compound	symmetry	system	theory	remark	result
HfZrO4	Pc	La on Zr's site next to W on Hf's site, polar orthorhombic phase, Hf and Zr in alternate (001) planes, charge +1	r2SCAN	such values missed their lab check, which had only other elements	initial-state Zr 3d binding-energy shift from the perfect crystal (one atom 3.1 Å from the defect's centre) 0.23 eV
monoclinic ZrO2	P21/c	Ta on Zr's site next to interstitial H, charge 0	r2SCAN	such values missed their lab check, which had only other elements	initial-state Zr 3d binding-energy shift from the perfect crystal (one atom 2.7 Å from the defect's centre) 0.13 eV; initial-state Zr 3d binding-energy shift from the perfect crystal (one atom 3.1 Å from the defect's centre) -0.01 eV; initial-state Zr 3d binding-energy shift from the perfect crystal (one atom 3.6 Å from the defect's centre) 0.12 eV; initial-state Zr 3d binding-energy shift from the perfect crystal (one atom 3.7 Å from the defect's centre) 0.00 eV; initial-state Zr 3d binding-energy shift from the perfect crystal (mean over 2 atoms 3.8 Å from the defect's centre) -0.12 eV